First-principles data

We ran HSE06-D3(BJ)//r2SCAN+rVV10 on bis(ethylcyclopentadienyl)ruthenium adsorbed on a full inhibitor layer of butanethiol (bound by BuSH + OH* → C4H9S* + H2O; 4.1 per nm²) on amorphous MoO3 with an OH density of 4.1 nm⁻², as a model of native Mo oxide (simulation cell cross-section 1.46 nm²) (remark: not checked against measurements; one patch of a glass that a learned potential made) and found that its adsorption energy for molecular (undissociated) adsorption, negative if favourable is -0.94 eV.